DFT results

Formula  System  Theory  Length of the shortest hafnium–nitrogen bond [Å]  Largest bonded Hf–N distance [Å]  Hf–O(surf) bond length [Å]  Height z (z = 0 at the top heavy atom of the adsorbate-free surface) [Å]
hydroxylated MgO(111) surface with 13.1 bridging OH groups per nm²  Hf atom (bonded to 4 N, and to O of the surface) of intact adsorbed Hf(NMe2)4, adsorbed at an areal density of 1.09/nm²  r2SCAN+rVV10  2.07  2.10  2.37  2.8